Calculated properties

Compound; Symmetry; System; Theory; Remark; Result
Se3MoO12; P4; -; r²SCAN; -; volume 13 Å³ per atom
rhombohedral Li2Na2TeSe; #160; -; GGA-PBEsol; -; mean electron mass 0.25 electron masses
tetragonal Mo2CuCo; #123; -; GGA-PBEsol; -; "density 10.06 g/cm³; mean distance to the nearest neighbour 2.596 Å; lattice constant a 2.614 Å; lattice constant c 7.594 Å; mean distance from the Mo site to its 13 nearest neighbours 2.714 Å"
monoclinic In2Ca2O5; #15; -; r²SCAN; -; bulk modulus 117 GPa
WC-type MoC; -; on the lattice of MoN; AM05; -; "density of states within about 0.2 eV of the Fermi level 0.206 states/eV per atom; mean Fermi velocity 5.651 10⁵ m/s"
monoclinic ordered In0.4Al0.6As; #5; -; r²SCAN; -; mean electron mass 0.09 electron masses
cubic Zn3Ta; #221; -; rSCAN; -; "density of states within about 0.2 eV of the Fermi level 0.303 states/eV per atom; mean Fermi velocity 6.109 10⁵ m/s"
orthorhombic AgCo3; #44; -; EAM (force field); without LO-TO splitting; top optical phonon 286 cm⁻¹